Simulation summary

amorphous In-Ga oxide (In:Ga = 1:2), O atom (neighbours Ga at 1.83 Å (which has 4 O), Ga at 1.85 Å (4 O), In at 2.09 Å (6 O); 3.5 Å from the defect) at an O vacancy (charge +2; the missing O was bonded to 1 In and 2 Ga; nearest metals In at 2.4 Å, Ga at 2.5 Å, Ga at 2.6 Å, Ga at 2.8 Å and Ga at 3.2 Å); LAK on r²SCAN geometries (remark: such values missed their lab check; a learned potential made the glass; includes a lasting rearrangement of the glass); electric quadrupole coupling constant C_Q of the O-17 nucleus 4.83 MHz; asymmetry ηQ of the quadrupole coupling tensor 0.25